Simulation summary

Crystal	Space group	Theory	Formation energy per atom [eV atom⁻¹]
CsKAu₂S₂	Amm2	r²SCAN+rVV10	-0.85
InZrS2	P-3m1	r2SCAN	-1.31
SiHBr	C2/m	r²SCAN+rVV10	-0.34
Zr2P3Se	P4mm	r²SCAN+rVV10	-1.20